According to HSE06 hybrid DFT, K2LiNaSe4Zn2 (space group C222, orthorhombic) (at the lattice parameters of K2NaLiZn2Te4) has a calculated band gap of 2.00 eV.